Simulation summary

compound & symmetry & system & functional & remark & result \\
\hline
monazite-type CaSO4 & P2_1/c & - & DFT-HSE06 & - & lattice parameter a 6.386 Å; cell length b 6.929 Å; lattice constant c 8.119 Å; angle between the a and c axes of the conventional cell 126.2 deg \\
Cr5Ir & P4/mmm & Au substitutional on Ir, 1 in 4 & DFT-r2SCAN & doubtful & lattice parameter a 2.993 Å; lattice constant c 9.057 Å; mean dopant–neighbour distance over the 14 closest atoms 2.845 Å; relative change in mean atomic volume 2.724 % \\
YSeF & P21/m & I substituting for Se (site 4 of 4), 1 in 16 & DFT-PBEsol & - & substitution energy E_sub 1.4 eV \\
face-centered cubic Co & - & Hf on a lattice site, 12.5% Hf & DFT-PBEsol & - & density of states N(E) averaged over approximately EF ± 0.4 eV 1.227 states/eV per atom; spin polarization around the Fermi energy -48.05 %; net spin magnetic moment per cell 9.056 μB; highest spin moment of any atom 1.710 μB \\